rhombohedral ordered PbS₀.₈Te₀.₂ in R3̄m, ε_biax = +1% in the (112̄0) plane; r2SCAN; volume: 28.5 Å³/atom